Computed values

| Compound | Space group | System | Functional | ΔE$_{sub}$ [eV] |
|---|---|---|---|---|
| MoIr$_3$ | No. 194 | substitutional Cr impurity at the Ir site, 1/18 substitution | DFT (PBEsol) | 0.06 |